At the optB88-vdW//rev-vdW-DF2 level, the reaction Si2H6* → SiH3SiH2* + H* on Mo(110) precovered with 2.9 (CH3)3CN per nm² (1.75 nm² cell) (remark: the same calculation in rev-vdW-DF2 missed its lab check on clean surfaces' barriers; an adsorbed state may be short-lived; the saddle is mainly another motion than the bond's breaking) shows an activation energy of the reverse reaction from the separately adsorbed products of 2.72 eV.